Simulation summary

Formula, System, Functional, Remark, Stable charge state q for any EF in the a-In2O3 gap [e]
Hf_In defect near the interface between amorphous HfO2 and the amorphous In2O3 beneath it, "6.6 Å into the amorphous In2O3 from interface 1, at a site bonded to 6 O", HISS, one site in one model; shallow levels aren't counted, 1